{"compound": "Li4SO3H4", "space_group": "Pm", "method": "r2SCAN meta-GGA", "electron effective mass [electron masses]": 0.53}
{"compound": "In2Al3GaP4As2", "space_group": "C2", "method": "optB88-vdW", "electron effective mass [electron masses]": 0.12}
{"compound": "TaCl3Br", "space_group": "C2/m", "method": "DFT-LDA", "remark": "doubtful: it relaxed to a cell whose proportions differ from the given one's by over 8%", "electron effective mass [electron masses]": 1.23}
{"compound": "Bi2OS2", "space_group": "C2/m", "system": "two-dimensional crystal, number of layers: 2", "method": "rVV10", "electron effective mass [electron masses]": 0.80}
{"compound": "Mg3ZnHf4N8", "space_group": "C2", "method": "DFT (PBEsol)", "remark": "doubtful: it relaxed to a cell whose proportions differ from the given one's by over 8%", "electron effective mass [electron masses]": 0.68}
{"compound": "Sb2SSeI2", "space_group": "Pm", "system": "sheet, 3 layers", "method": "r2SCAN+D3(BJ)", "electron effective mass [electron masses]": 0.31}
{"compound": "Sc4SiGeO10", "space_group": "I-4m2", "method": "DFT (PBEsol)", "electron effective mass [electron masses]": 0.69}
{"compound": "Ca2MgS3", "space_group": "Immm", "method": "r2SCAN+D3(BJ)", "remark": "doubtful", "electron effective mass [electron masses]": 0.43}
{"compound": "In3Ga2P4Sb", "space_group": "Cm", "method": "r2SCAN+D3(BJ)-ATM", "electron effective mass [electron masses]": 0.07}
{"compound": "H3OBr", "space_group": "R3m", "method": "r2SCAN+rVV10", "remark": "doubtful: it relaxed to a cell whose proportions differ from the given one's by over 8%", "electron effective mass [electron masses]": 0.35}
{"compound": "LiRhSe2", "space_group": "P-3m1", "method": "AM05", "remark": "doubtful", "electron effective mass [electron masses]": 0.26}
{"compound": "In2O3 (diindium trioxide)", "space_group": "C2/m", "method": "r2SCAN meta-GGA", "electron effective mass [electron masses]": 0.16, "lab value": "In2O3 (cubic, Ia-3): electron mass 0.3 m_e"}
{"compound": "MgBi2Te4", "space_group": "R-3m", "method": "r2SCAN+rVV10", "remark": "doubtful", "electron effective mass [electron masses]": 0.16}
{"compound": "BaSrYTaO6", "space_group": "I-4", "method": "r2SCAN meta-GGA", "remark": "doubtful", "electron effective mass [electron masses]": 0.86}
{"compound": "H3CdSI3", "space_group": "P1", "system": "sheet, 1 layer", "method": "DFT-LDA", "electron effective mass [electron masses]": 0.43}
{"compound": "Sr2SnI6", "space_group": "C2/m", "system": "sheet, 1 layer", "method": "rVV10", "electron effective mass [electron masses]": 0.50}
{"compound": "KLi2F3", "space_group": "I4/mmm", "method": "r2SCAN+D3(BJ)", "electron effective mass [electron masses]": 0.62}
{"compound": "Cd2GeTe4", "space_group": "I-42m", "method": "DFT (PBEsol)", "remark": "doubtful", "electron effective mass [electron masses]": 0.63}
{"compound": "KNa2Au3P2", "space_group": "R-3m", "method": "r2SCAN meta-GGA", "electron effective mass [electron masses]": 0.25}
{"compound": "Cs2SnCl2At2", "space_group": "I4/mmm", "method": "r2SCAN+D3(BJ)-ATM", "electron effective mass [electron masses]": 0.28}
{"compound": "ordered In0.5Al0.5Se", "space_group": "P-1", "method": "DFT (PBEsol)", "electron effective mass [electron masses]": 0.27}
{"compound": "Cs3RbPd2H4", "space_group": "Amm2", "method": "r2SCAN meta-GGA", "electron effective mass [electron masses]": 0.42}
{"compound": "MgPb3S4", "space_group": "R-3m", "method": "DFT-LDA", "electron effective mass [electron masses]": 0.26}
{"compound": "AsPN2F4", "space_group": "Cm", "method": "PBEsol+D3(BJ)", "electron effective mass [electron masses]": 1.30}
{"compound": "Fr3OI", "space_group": "P6_3/mmc", "method": "DFT (PBEsol)", "electron effective mass [electron masses]": 0.24}
{"compound": "BaBiLiSSe2", "space_group": "Cmcm", "method": "r2SCAN meta-GGA", "electron effective mass [electron masses]": 0.30}
{"compound": "SnSSe", "space_group": "P6_3mc", "method": "r2SCAN+D3(BJ)", "electron effective mass [electron masses]": 0.35}
{"compound": "InSbSe", "space_group": "Pm", "system": "two-dimensional crystal, layer count 1", "method": "r2SCAN+rVV10", "electron effective mass [electron masses]": 0.23}
{"compound": "Pb2ClF5", "space_group": "I4mm", "method": "MGGAC", "electron effective mass [electron masses]": 0.56}
{"compound": "CaCd3O2S2", "space_group": "Pmm2", "method": "DFT (PBEsol)", "electron effective mass [electron masses]": 0.15}
{"compound": "K2MgGeSe4", "space_group": "I-42m", "method": "TM", "electron effective mass [electron masses]": 0.58}
{"compound": "KNa2YCl6", "space_group": "R-3", "method": "TM", "remark": "doubtful", "electron effective mass [electron masses]": 4.25}